Nd3CuGeSe7 (P63): calculated and measured properties

Density: calculated: r2SCAN+rVV10 6.34 g/cm³ | expt.: 6.403 g/cm³ (hexagonal, calculated from X-ray cell)